Computed values

α-cristobalite SiO2(101) with 4.9 single silanols per nm², surface O atom (bonded to Si, and to Sb of the adsorbate; 0.4 Å below the adsorbate-free surface's top heavy atom) beside the adsorbed product of the step O-SbCl2* + Sb(SiMe3)3 → O-SbCl(Sb(SiMe3)2)* + SiMe3Cl (earlier: SbCl3 binds at O-H and loses Cl as HCl), coverage 0.61 per nm² | r2SCAN ΔSCF on r2SCAN+rVV10 geometries (remark: its lab check passed, but had no case like this; the product may have lower forms; less sure, as electrons probably drifted into a level that the hole pulls down) | core-level O 1s binding energy (from the vacuum level of the adsorbate-free surface, calibrated to one measured line): 536.69 eV | core-level O 1s binding-energy shift (relative to the substrate's own line): -1.28 eV | final-state (screening) part of the O 1s shift (relative to the substrate's own line): -0.95 eV
hydroxylated monoclinic HfO2(-111) surface (2.3 terminal OH/nm², 2.3 bridging OH/nm²), surface O atom (bonded to H and 3 Hf; 1.1 Å below the adsorbate-free surface's top heavy atom) beside reacted PCl3 (split into Cl2P (on Hf and O) and Cl (on Hf)), adsorbate coverage of 0.76 per nm² | HSE06 ΔSCF on r2SCAN+rVV10 geometries (remark: its lab check passed, but had no case like this; other products may be lower) | core-level O 1s binding energy (from the vacuum level of the adsorbate-free surface, calibrated to one measured line): 537.46 eV | core-level O 1s binding-energy shift (relative to the substrate's own line): 2.27 eV